Simulation summary

Q: What does DFT-PBEsol give for MoPt2-type WPt2?
A: The DOS near EF (about ±0.4 eV) is 0.508 states/eV per atom.

Q: What does SCAN give for the point defect Si(Al) (next to 8 Al and 4 Ta) in Ta3Al5 (space group P4/mmm) (20% Si)?
A: The DOS near EF (about ±0.4 eV) is 0.463 states/eV per atom.